Relaxed structures from a DFT study of these cases:
- an O vacancy with added 2 H near the interface of SiO2 on Si(001) (model 2)
- an O vacancy near the interface of SiO2 on Si(001) (model 2)

They can include metastable forms and reference structures, such as a clean host or a free molecule. Learned potentials proposed many of the starting structures, and made any amorphous part.

A periodic cell (H8O83Si167, charge +2), relaxed in HSE06:
258
Lattice="12.1738 0 0 0 12.1738 0 0.0833 -0.0539 29.9199" pbc="T T T"
H 12.097 8.16 0.072
Si 9.039 6.94 0.233
Si 7.038 10.746 0.561
Si 4.1 5.247 0.678
O 7.829 7.927 0.689
Si 0.929 0.407 0.835
O 8.583 5.575 0.966
Si 10.048 3.008 1.11
O 3.885 6.796 1.083
Si 11.137 7.746 1.106
H 3.519 1.219 1.179
Si 4.907 1.749 1.239
Si 0.006 4.093 1.231
O 2.04 11.429 1.164
Si 10.911 11.641 1.285
O 2.978 9.096 1.902
Si 7.307 8.843 1.957
Si 6.151 0.049 2.224
Si 1.123 2.336 2.303
Si 8.726 4.585 2.255
Si 4.736 3.754 2.375
Si 3.537 7.65 2.423
Si 9.917 1.148 2.498
Si 12.037 6.064 2.474
Si 10.985 9.647 2.478
Si 2.509 10.561 2.461
Si 6.729 4.266 3.545
Si 5.58 8.004 3.517
Si 7.925 0.66 3.644
Si 9.024 9.186 3.629
Si 4.352 11.493 3.614
Si 2.951 3.003 3.675
Si 1.784 6.673 3.702
Si 10.266 5.455 3.835
Si 0.629 10.217 3.83
Si 11.643 1.814 3.88
Si 6.121 6.124 4.894
Si 3.67 1.16 4.965
Si 7.3 2.474 4.993
Si 2.383 4.835 5.043
Si 9.629 7.35 5.047
Si 4.93 9.714 5.018
Si 8.483 10.992 5.019
Si 0.039 12.102 5.123
Si 10.966 3.652 5.161
Si 1.213 8.424 5.166
Si 5.475 1.824 6.339
Si 4.281 5.477 6.297
Si 1.887 0.561 6.403
Si 9.103 3.031 6.42
Si 7.845 6.702 6.4
Si 11.491 7.885 6.426
Si 3.093 9.093 6.394
Si 6.695 10.359 6.4
Si 10.327 11.537 6.395
Si 0.612 4.27 6.479
Si 6.083 0.01 7.726
Si 9.729 1.19 7.749
Si 4.869 3.653 7.697
Si 3.67 7.27 7.727
Si 1.243 2.394 7.754
Si 8.489 4.871 7.752
Si 12.134 6.087 7.805
Si 7.267 8.53 7.757
Si 10.928 9.727 7.768
Si 2.472 10.919 7.757
Si 7.91 0.58 9.091
Si 11.575 1.777 9.095
Si 3.058 3.033 9.096
Si 6.674 4.239 9.1
Si 10.309 5.458 9.135
Si 1.826 6.715 9.099
Si 5.45 7.918 9.112
Si 9.097 9.12 9.107
Si 0.611 10.335 9.092
Si 4.277 11.573 9.101
Si 7.273 2.381 10.441
Si 10.933 3.595 10.439
Si 2.436 4.873 10.426
Si 6.076 6.089 10.437
Si 3.651 1.2 10.474
Si 9.714 7.315 10.463
Si 1.22 8.538 10.476
Si 4.855 9.76 10.465
Si 8.515 10.946 10.469
Si 12.187 12.136 10.484
Si 0.594 4.254 11.748
Si 5.47 1.788 11.841
Si 9.104 2.949 11.78
Si 4.261 5.477 11.788
Si 7.89 6.708 11.799
Si 11.537 7.944 11.814
Si 3.03 9.193 11.837
Si 6.68 10.376 11.813
Si 10.355 11.509 11.84
Si 1.839 0.569 11.854
Si 8.472 4.808 13.045
Si 1.241 2.458 13.104
Si 4.898 3.656 13.147
Si 12.119 6.077 13.081
Si 3.675 7.338 13.098
Si 7.297 8.567 13.147
Si 9.711 1.135 13.185
Si 6.006 12.124 13.241
Si 10.98 9.728 13.281
Si 2.414 10.946 13.322
Si 1.788 6.748 14.332
Si 11.593 1.828 14.419
Si 10.26 5.415 14.384
Si 3.076 3.038 14.463
Si 6.737 4.25 14.504
Si 5.49 7.943 14.479
Si 7.854 0.544 14.56
Si 9.112 9.103 14.59
Si 0.585 10.34 14.747
Si 4.239 11.504 14.73
Si 2.576 5.012 15.632
Si 10.946 3.641 15.747
Si 6.329 6.186 15.777
Si 9.34 7.065 15.769
Si 3.68 1.303 15.935
Si 7.404 2.441 15.86
Si 12.217 0.189 15.961
Si 1.183 8.342 15.958
Si 8.196 10.81 15.953
Si 4.797 9.549 16.067
O 7.851 6.639 16.397
Si 0.651 4.46 16.838
H 9.343 11.479 16.939
Si 4.232 6.028 17.014
Si 11.412 7.355 16.987
Si 5.564 1.986 17.196
Si 9.346 2.691 17.208
Si 1.815 0.99 17.327
H 12.164 5.845 17.344
Si 3.209 8.196 17.302
Si 10.361 0.51 17.383
Si 6.637 9.9 17.546
O 5.287 3.315 18.081
O 6.031 0.828 18.219
H 2.131 12.078 18.286
Si 1.448 3.069 18.52
O 11.298 7.708 18.555
O 9.136 3.426 18.666
Si 4.276 4.415 18.695
O 3.006 8.497 18.896
O 10.305 10.108 18.885
O 2.866 3.677 19.017
Si 6.009 11.603 19.006
O 8.846 8.012 19.441
Si 7.257 8.401 19.378
Si 10.657 11.599 19.427
O 6.319 7.075 19.505
Si 10.342 8.614 19.5
O 4.544 11.388 19.645
O 0.449 2.98 19.769
O 12.187 11.728 19.924
O 4.879 4.941 20.086
O 7.106 11.632 20.191
Si 8.927 3.165 20.267
O 7.995 1.865 20.44
Si 2.97 8.32 20.517
H 6.953 9.223 20.565
O 9.668 11.998 20.631
Si 5.417 6.346 20.668
O 2.417 0.072 20.883
O 10.342 2.809 20.944
O 11.072 8.716 20.913
Si 8.174 0.358 20.996
O 8.256 4.426 21.011
O 4.13 7.283 20.985
O 1.484 7.876 20.959
Si 3.709 11.27 21.024
Si 11.923 2.788 21.215
O 3.25 9.741 21.197
Si 0.849 -0.017 21.263
Si 0.064 7.935 21.74
O 0.265 1.382 21.797
O 11.689 6.427 21.834
O 6.34 5.959 21.936
O 0.113 3.924 22.263
Si 7.346 4.739 22.337
O 4.633 11.653 22.272
H 7.977 0.254 22.439
O 0.697 11.043 22.379
O 6.576 3.371 22.737
Si 11.99 5.333 22.977
O 0.146 8.675 23.173
O 8.239 5.177 23.607
Si 0.07 10.236 23.615
O 1.13 5.819 23.744
Si 4.63 -0.024 23.814
O 4.973 1.543 23.759
O 10.726 10.752 23.818
O 10.788 5.305 24.025
Si 6.105 2.623 24.104
O 3.166 11.875 24.434
Si 9.42 4.772 24.651
O 5.742 11.394 24.681
O 7.338 1.861 24.834
O 9.565 3.163 24.761
O 8.221 10.608 24.799
O 0.98 10.488 24.925
O 3.224 5.227 25.007
O 5.596 6.346 24.965
O 6.322 8.867 24.981
O 5.469 3.742 25.056
Si 9.732 11.086 25.056
O 9.654 0.528 25.24
Si 1.646 5.415 25.211
Si 6.747 10.367 25.394
Si 8.834 1.907 25.465
Si 4.728 5.09 25.498
Si 2.405 10.977 25.536
O 0.96 3.993 25.619
Si 6.038 7.584 25.903
O 3.316 9.709 25.937
O 9.191 5.446 26.1
O 1.284 6.627 26.222
O 10.325 10.18 26.247
O 2.907 2.489 26.523
O 7.368 7.225 26.74
O 0.451 1.567 26.841
Si 1.373 2.921 26.772
O 4.847 7.885 26.948
O 2.164 11.787 26.906
O 8.758 2.211 27.043
O 6.69 10.515 27.02
O 4.72 5.13 27.112
H 3.604 2.595 27.175
Si 8.259 6.007 27.301
Si 3.737 8.979 27.328
O 12.03 8.509 27.522
Si 1.094 7.431 27.616
Si 11.143 9.879 27.596
Si 0.905 0.243 27.692
O 7.287 4.793 27.771
O 12.021 11.213 27.866
O 2.43 8.283 27.968
O 5.415 2.893 28.094
O 1.161 3.698 28.155
Si 5.753 4.484 28.155
O 5.495 0.268 28.291
O 4.439 10.019 28.361
Si 5.842 10.848 28.389
O 9.288 0.154 28.531
Si 8.862 1.714 28.56
O 9.125 6.571 28.551
O 0.904 6.277 28.752
O 10.02 9.794 28.784
Si 5.849 1.653 29.054
O 1.264 0.748 29.19
O 7.44 1.798 29.312
Si 1.298 4.789 29.313
O 9.848 2.652 29.427
O 5.466 5.106 29.608
Si 9.401 11.092 29.607
O 2.853 4.731 29.804

A periodic cell (H8O83Si167, charge +1, net moment 1 μB), relaxed in HSE06:
258
Lattice="12.1738 0 0 0 12.1738 0 0.0833 -0.0539 29.9199" pbc="T T T"
H 12.085 8.158 0.071
Si 9.032 6.937 0.233
Si 7.039 10.743 0.564
Si 4.091 5.238 0.677
O 7.82 7.923 0.686
Si 0.924 0.406 0.834
O 8.573 5.571 0.964
Si 10.038 3.005 1.105
O 3.869 6.787 1.077
Si 11.128 7.744 1.107
H 3.512 1.216 1.17
Si 4.9 1.744 1.236
Si 12.169 4.089 1.234
O 2.033 11.424 1.158
Si 10.907 11.64 1.285
O 2.967 9.09 1.894
Si 7.299 8.839 1.957
Si 6.143 0.046 2.222
Si 1.115 2.334 2.303
Si 8.718 4.582 2.255
Si 4.73 3.749 2.373
Si 3.525 7.645 2.418
Si 9.907 1.146 2.493
Si 12.027 6.061 2.474
Si 10.975 9.645 2.477
Si 2.5 10.555 2.456
Si 6.721 4.265 3.545
Si 5.569 8.001 3.512
Si 7.916 0.659 3.641
Si 9.014 9.184 3.629
Si 4.342 11.488 3.608
Si 2.943 3.001 3.673
Si 1.774 6.671 3.7
Si 10.255 5.454 3.834
Si 0.62 10.216 3.827
Si 11.632 1.812 3.877
Si 6.112 6.124 4.893
Si 3.659 1.155 4.958
Si 7.291 2.473 4.991
Si 2.374 4.833 5.04
Si 9.618 7.348 5.046
Si 4.918 9.711 5.013
Si 8.472 10.992 5.016
Si 0.027 12.101 5.119
Si 10.957 3.651 5.159
Si 1.2 8.423 5.162
Si 5.464 1.819 6.331
Si 4.271 5.476 6.295
Si 1.874 0.562 6.396
Si 9.095 3.03 6.418
Si 7.834 6.704 6.401
Si 11.479 7.887 6.425
Si 3.079 9.094 6.387
Si 6.682 10.359 6.394
Si 10.315 11.539 6.392
Si 0.603 4.269 6.476
Si 6.07 0.008 7.721
Si 9.719 1.191 7.749
Si 4.855 3.645 7.688
Si 8.48 4.869 7.749
Si 3.658 7.274 7.72
Si 2.457 10.921 7.749
Si 1.232 2.393 7.751
Si 12.123 6.087 7.801
Si 7.257 8.536 7.757
Si 10.913 9.731 7.765
Si 7.897 0.576 9.086
Si 11.566 1.78 9.097
Si 3.047 3.03 9.093
Si 6.661 4.227 9.086
Si 10.3 5.458 9.132
Si 1.814 6.722 9.093
Si 5.434 7.926 9.105
Si 9.085 9.128 9.11
Si 0.594 10.346 9.086
Si 4.26 11.577 9.091
Si 7.257 2.372 10.435
Si 10.923 3.598 10.44
Si 2.424 4.877 10.413
Si 6.057 6.08 10.405
Si 3.637 1.197 10.474
Si 9.703 7.317 10.456
Si 1.202 8.551 10.463
Si 4.839 9.772 10.459
Si 8.511 10.955 10.48
Si 12.175 12.142 10.491
Si 0.588 4.267 11.744
Si 5.457 1.774 11.841
Si 9.093 2.927 11.771
Si 4.253 5.478 11.768
Si 7.864 6.688 11.762
Si 11.524 7.963 11.806
Si 3.006 9.214 11.825
Si 6.663 10.387 11.807
Si 1.826 0.578 11.863
Si 10.349 11.529 11.862
Si 8.438 4.787 13.01
Si 1.233 2.476 13.107
Si 4.875 3.65 13.127
Si 12.11 6.101 13.068
Si 3.647 7.346 13.057
Si 7.267 8.541 13.093
Si 9.712 1.155 13.225
Si 10.963 9.733 13.29
Si 2.398 10.953 13.335
Si 6.025 12.133 13.264
Si 10.244 5.379 14.326
Si 1.79 6.757 14.323
Si 5.453 7.95 14.431
Si 11.595 1.892 14.451
Si 3.066 3.058 14.466
Si 6.718 4.206 14.481
Si 9.038 9.136 14.53
Si 7.872 0.526 14.608
Si 4.24 11.51 14.734
Si 0.556 10.393 14.776
Si 9.175 7.04 15.544
Si 2.514 5.011 15.645
Si 6.237 6.154 15.693
Si 10.976 3.725 15.79
Si 3.711 1.329 15.925
Si 7.449 2.449 15.889
Si 1.234 8.386 15.938
Si 0.074 0.274 15.99
Si 8.278 10.795 15.998
Si 4.823 9.549 16.063
O 7.769 6.625 16.286
H 10.389 7.111 16.653
H 9.485 11.262 16.804
Si 0.563 4.751 16.954
Si 4.205 6.035 16.97
Si 5.588 1.997 17.184
Si 9.398 2.749 17.234
Si 11.972 7.011 17.209
Si 1.832 1.128 17.306
Si 3.241 8.214 17.273
Si 10.527 0.706 17.484
Si 6.668 9.897 17.518
O 5.284 3.322 18.069
O 6.001 0.827 18.22
H 2.121 0.102 18.338
Si 1.429 3.213 18.487
O 9.125 3.52 18.67
Si 4.3 4.453 18.663
O 11.517 7.554 18.656
O 10.533 10.05 18.762
O 3.011 8.499 18.874
O 2.866 3.78 19.001
Si 6.014 11.591 18.988
O 8.992 7.99 19.25
Si 7.403 8.412 19.316
Si 10.496 8.572 19.411
Si 10.743 11.561 19.354
O 6.433 7.113 19.521
O 4.553 11.355 19.64
O 0.513 3.055 19.796
O 4.946 4.987 20.035
O 0.069 11.663 19.96
O 7.083 11.638 20.197
Si 8.957 3.17 20.25
O 8.079 1.829 20.387
Si 2.997 8.319 20.493
H 7.239 9.227 20.534
O 9.678 11.86 20.534
Si 5.486 6.38 20.638
O 2.454 0.088 20.911
Si 8.234 0.314 20.934
O 10.376 2.831 20.925
O 4.195 7.317 20.946
O 11.107 8.713 20.886
O 8.265 4.396 21.037
O 1.525 7.839 20.96
Si 3.725 11.26 21.02
Si 11.955 2.81 21.204
O 3.234 9.74 21.192
Si 0.881 -0.011 21.271
Si 0.092 7.932 21.718
O 0.283 1.394 21.773
O 11.701 6.43 21.84
O 6.361 5.963 21.934
O 0.114 3.918 22.301
Si 7.342 4.726 22.338
O 4.653 11.617 22.281
H 8.085 0.238 22.387
O 0.742 11.096 22.439
O 6.551 3.366 22.732
Si 11.987 5.336 22.983
O 0.178 8.688 23.146
O 8.221 5.149 23.629
Si 0.092 10.237 23.617
O 4.971 1.525 23.764
O 1.12 5.829 23.764
O 10.74 10.735 23.825
Si 4.637 12.128 23.812
O 10.777 5.317 24.026
Si 6.1 2.612 24.096
O 3.174 11.855 24.442
Si 9.42 4.76 24.653
O 5.749 11.388 24.696
O 7.344 1.86 24.821
O 9.583 3.151 24.768
O 8.228 10.586 24.803
O 3.221 5.211 25.008
O 5.59 6.336 24.967
O 6.317 8.857 24.988
O 0.982 10.46 24.951
O 5.464 3.725 25.061
Si 9.739 11.072 25.052
O 9.652 0.513 25.238
Si 1.644 5.41 25.218
Si 6.752 10.354 25.398
Si 8.837 1.896 25.457
Si 4.725 5.075 25.496
Si 2.409 10.962 25.543
O 0.957 3.987 25.627
Si 6.035 7.571 25.905
O 3.324 9.697 25.951
O 9.193 5.428 26.108
O 1.296 6.617 26.239
O 10.326 10.172 26.253
O 2.901 2.482 26.544
O 7.368 7.21 26.737
O 0.45 1.557 26.84
Si 1.367 2.915 26.779
O 2.169 11.779 26.912
O 8.751 2.197 27.037
O 4.85 7.87 26.959
O 6.698 10.501 27.026
O 4.718 5.119 27.11
H 3.602 2.607 27.189
Si 8.259 5.994 27.302
Si 3.743 8.966 27.339
O 12.034 8.502 27.53
Si 1.098 7.425 27.628
Si 11.145 9.872 27.599
Si 0.908 0.236 27.692
O 7.284 4.784 27.777
O 12.024 11.206 27.871
O 2.435 8.275 27.983
O 5.412 2.884 28.095
O 1.14 3.692 28.16
Si 5.749 4.476 28.156
O 5.495 0.258 28.288
O 4.448 10.006 28.372
Si 5.848 10.839 28.392
O 9.288 0.147 28.53
Si 8.858 1.706 28.555
O 9.121 6.566 28.551
O 0.902 6.273 28.765
O 10.022 9.788 28.787
Si 5.846 1.643 29.053
O 1.261 0.748 29.19
O 7.436 1.788 29.31
Si 1.289 4.781 29.319
O 9.841 2.651 29.42
O 5.458 5.101 29.607
Si 9.401 11.088 29.608
O 2.848 4.715 29.8

A periodic cell (H8O83Si167, charge +1, net moment 1 μB), relaxed in HSE06:
258
Lattice="12.1738 0 0 0 12.1738 0 0.0833 -0.0539 29.9199" pbc="T T T"
H 12.088 8.154 0.073
Si 9.033 6.934 0.236
Si 7.039 10.74 0.569
Si 4.095 5.238 0.679
O 7.822 7.92 0.69
Si 0.925 0.404 0.84
O 8.576 5.567 0.967
Si 10.041 3.002 1.111
O 3.877 6.787 1.081
Si 11.131 7.74 1.11
H 3.514 1.214 1.173
Si 4.902 1.743 1.239
Si 12.173 4.087 1.236
O 2.035 11.421 1.162
Si 10.908 11.636 1.289
O 2.972 9.088 1.897
Si 7.303 8.836 1.962
Si 6.146 0.044 2.227
Si 1.118 2.331 2.308
Si 8.721 4.579 2.259
Si 4.732 3.748 2.376
Si 3.53 7.643 2.422
Si 9.911 1.143 2.498
Si 12.032 6.058 2.477
Si 10.979 9.641 2.481
Si 2.503 10.552 2.46
Si 6.725 4.26 3.547
Si 5.574 7.998 3.517
Si 7.92 0.654 3.647
Si 9.019 9.179 3.633
Si 4.345 11.485 3.613
Si 2.947 2.998 3.677
Si 1.779 6.668 3.703
Si 10.26 5.449 3.838
Si 0.624 10.211 3.831
Si 11.636 1.809 3.882
Si 6.117 6.119 4.896
Si 3.664 1.152 4.963
Si 7.295 2.468 4.995
Si 2.379 4.83 5.045
Si 4.924 9.709 5.018
Si 8.477 10.987 5.021
Si 9.623 7.343 5.051
Si 0.033 12.097 5.124
Si 10.961 3.647 5.164
Si 1.207 8.419 5.166
Si 5.469 1.814 6.336
Si 4.277 5.471 6.299
Si 1.88 0.558 6.402
Si 9.099 3.025 6.422
Si 7.839 6.696 6.404
Si 11.486 7.88 6.429
Si 3.086 9.089 6.393
Si 6.688 10.354 6.401
Si 10.321 11.532 6.397
Si 0.609 4.264 6.481
Si 6.077 0.005 7.728
Si 4.862 3.64 7.692
Si 3.665 7.268 7.726
Si 9.724 1.184 7.751
Si 1.238 2.388 7.757
Si 8.484 4.863 7.754
Si 12.13 6.081 7.807
Si 7.261 8.527 7.759
Si 10.922 9.723 7.77
Si 2.466 10.918 7.755
Si 7.905 0.573 9.093
Si 11.57 1.772 9.099
Si 3.056 3.024 9.098
Si 6.666 4.222 9.094
Si 10.305 5.45 9.137
Si 1.823 6.712 9.1
Si 5.441 7.918 9.113
Si 9.091 9.116 9.109
Si 0.606 10.336 9.091
Si 4.269 11.571 9.101
Si 7.271 2.372 10.446
Si 10.926 3.588 10.444
Si 2.433 4.868 10.423
Si 6.062 6.073 10.417
Si 3.651 1.194 10.481
Si 9.707 7.307 10.461
Si 1.216 8.54 10.472
Si 4.848 9.763 10.468
Si 8.512 10.942 10.474
Si 12.18 12.132 10.49
Si 0.593 4.251 11.743
Si 9.103 2.931 11.791
Si 4.258 5.472 11.786
Si 7.87 6.682 11.773
Si 11.532 7.953 11.806
Si 3.02 9.199 11.84
Si 6.674 10.374 11.813
Si 10.35 11.507 11.849
Si 1.834 0.569 11.857
Si 5.472 1.773 11.851
Si 8.461 4.798 13.036
Si 1.237 2.46 13.107
Si 4.902 3.652 13.145
Si 12.117 6.084 13.06
Si 3.667 7.338 13.091
Si 7.282 8.535 13.106
Si 9.707 1.124 13.211
Si 10.96 9.72 13.286
Si 2.4 10.949 13.332
Si 6.035 12.124 13.264
Si 1.778 6.752 14.323
Si 11.595 1.835 14.43
Si 10.26 5.422 14.352
Si 3.079 3.039 14.459
Si 6.742 4.224 14.511
Si 5.484 7.942 14.464
Si 9.06 9.081 14.542
Si 7.882 0.5 14.614
Si 4.243 11.503 14.724
Si 0.556 10.368 14.76
Si 2.571 5.018 15.623
Si 10.942 3.671 15.725
Si 9.331 7.065 15.732
Si 6.326 6.18 15.753
Si 3.719 1.314 15.927
Si 7.455 2.434 15.883
Si 1.164 8.352 15.944
Si 0.06 0.233 15.997
Si 8.286 10.758 15.995
Si 4.785 9.545 16.063
O 7.847 6.629 16.371
Si 0.642 4.473 16.827
H 9.467 11.221 16.828
Si 4.231 6.042 16.993
Si 11.39 7.369 16.966
Si 5.595 2 17.182
Si 9.392 2.75 17.231
Si 1.856 1.006 17.309
H 12.162 5.864 17.338
Si 3.192 8.203 17.277
Si 10.529 0.722 17.505
Si 6.632 9.903 17.509
O 5.314 3.344 18.049
O 5.987 0.845 18.238
H 2.162 12.106 18.287
Si 1.46 3.076 18.497
O 11.265 7.75 18.526
O 9.13 3.552 18.655
Si 4.292 4.429 18.666
O 3.003 8.5 18.878
O 10.298 10.159 18.901
O 2.884 3.692 18.979
Si 6.025 11.601 18.988
O 8.825 8.064 19.444
Si 7.231 8.433 19.359
Si 10.683 11.649 19.43
O 6.324 7.082 19.509
Si 10.323 8.661 19.484
O 4.576 11.359 19.665
O 0.507 3.038 19.787
O 12.212 11.654 19.976
O 4.886 4.945 20.069
Si 8.944 3.219 20.239
O 7.141 11.658 20.159
O 8.024 1.906 20.383
Si 2.963 8.317 20.494
H 6.907 9.242 20.552
Si 5.415 6.351 20.656
O 9.699 12.043 20.651
O 2.442 0.078 20.898
O 10.362 2.86 20.911
O 1.476 7.865 20.935
O 11.062 8.715 20.901
Si 8.196 0.403 20.957
O 8.264 4.449 21.033
O 4.122 7.282 20.972
Si 3.719 11.255 21.026
Si 11.94 2.811 21.197
O 3.228 9.734 21.192
Si 0.87 -0.013 21.275
Si 12.232 7.941 21.716
O 0.268 1.395 21.768
O 11.684 6.433 21.837
O 6.319 5.957 21.941
O 0.112 3.923 22.285
Si 7.332 4.743 22.338
O 4.635 11.614 22.293
H 7.963 0.331 22.399
O 0.744 11.102 22.451
O 6.569 3.366 22.732
Si 11.979 5.337 22.977
O 0.161 8.692 23.145
O 8.209 5.172 23.629
Si 0.086 10.24 23.624
Si 4.629 -0.04 23.821
O 4.97 1.529 23.757
O 1.11 5.828 23.76
O 10.736 10.743 23.83
O 10.768 5.311 24.019
Si 6.098 2.616 24.094
O 3.167 11.866 24.454
Si 9.407 4.768 24.65
O 5.742 11.394 24.704
O 7.33 1.862 24.835
O 9.561 3.159 24.763
O 8.222 10.593 24.806
O 5.455 3.733 25.049
O 3.212 5.219 25.008
O 5.583 6.342 24.97
O 6.312 8.862 24.991
O 0.98 10.456 24.957
Si 9.732 11.079 25.056
O 9.645 0.52 25.239
Si 1.635 5.413 25.216
Si 6.747 10.359 25.402
Si 8.828 1.902 25.461
Si 4.717 5.08 25.494
O 0.951 3.989 25.627
Si 2.405 10.964 25.55
Si 6.031 7.576 25.908
O 3.325 9.702 25.954
O 9.191 5.436 26.107
O 1.285 6.62 26.236
O 10.32 10.178 26.256
O 2.9 2.485 26.532
O 7.365 7.215 26.739
O 0.448 1.559 26.845
Si 1.366 2.917 26.777
O 2.164 11.778 26.919
O 8.754 2.202 27.042
O 4.847 7.872 26.964
O 6.694 10.501 27.031
O 4.712 5.116 27.109
H 3.599 2.598 27.181
Si 8.256 5.997 27.302
Si 3.739 8.969 27.343
O 12.028 8.505 27.532
Si 1.092 7.427 27.627
Si 11.14 9.875 27.602
Si 0.903 0.238 27.698
O 7.279 4.785 27.771
O 12.018 11.209 27.876
O 2.43 8.277 27.982
O 5.409 2.883 28.094
O 1.149 3.693 28.16
Si 5.745 4.475 28.153
O 5.495 0.257 28.294
O 4.444 10.007 28.377
Si 5.846 10.838 28.398
O 9.284 0.148 28.534
Si 8.858 1.708 28.559
O 9.117 6.564 28.554
O 0.901 6.272 28.763
O 10.017 9.788 28.79
Si 5.845 1.644 29.056
O 1.259 0.748 29.196
O 7.436 1.793 29.312
Si 1.291 4.781 29.32
O 9.843 2.648 29.425
O 5.458 5.099 29.605
Si 9.399 11.088 29.612
O 2.848 4.72 29.804
